Simulation summary

CO adsorbed on CO-covered Ru(0001) (initial coverage 9.8 per nm²), supercell area of 1.02 nm² by rev-vdW-DF2 → d(C_ads–Ru_surf), shortest 2.11 Å, carbon–oxygen bond length in the adsorbate 1.18 Å